Computed values

crystal & space group & case & method & bulk modulus [GPa] \\
\hline
Ag2 Be1 Ge1 S4 & I-42m, No. 121 & at the lattice parameters of BeAg₂SnS₄ & DFT (PBEsol) & 55 \\
Cs$_{2}$BaCd$_{2}$Se$_{4}$ & C2/m, No. 12 & - & SevenNet-0 (machine-learned potential) & 14 \\
TaPd$_{2}$Au & I4/mmm, No. 139 & - & DFT (r2SCAN) & 222 \\
Li$_{4}$TiS$_{4}$ & I$\bar{4}$2m, No. 121 & - & DFT (PBEsol) & 27 \\
ZrMoS$_{4}$ & C2/m, No. 12 & - & r²SCAN+D3(BJ) & 44 \\
Co2Cu4AgPt & Pmm2 & - & EAM (force field) & 136 \\
Mn$_{2}$AgAl$_{3}$ & P4/mmm, No. 123 & - & DFT (PBEsol) & 129 \\
Pd$_{5}$SnPb & P4/mmm, No. 123 & - & PET-OMAD-S (machine-learned potential) & 138 \\
TlAlPo$_{2}$ & I4/mcm, No. 140 & - & PET-MAD-S 1.6 (machine-learned potential) & 23 \\
TaCuSi & P6$_{3}$/mmc, No. 194 & - & DFT (r2SCAN) & 202 \\
MnCuCoAl & F-43m & - & DFT (r2SCAN) & 134 \\
V$_{3}$PdN & Pm$\bar{3}$m, No. 221 & - & DFT (r2SCAN) & 247 \\
Mg$_{3}$HgZn$_{3}$S$_{7}$ & R3m, No. 160 & - & PET-OMat-S (machine-learned potential) & 58 \\
Mg$_{2}$ZrTiN$_{4}$ & P2/m, No. 10 & - & SevenNet-0 (machine-learned potential) & 201 \\
Ti$_{2}$MoPt & P4/mmm, No. 123 & - & MACE-MPA-0 (machine-learned potential) & 176 \\
VAu & Pm-3m & - & DFT (r2SCAN) & 148 \\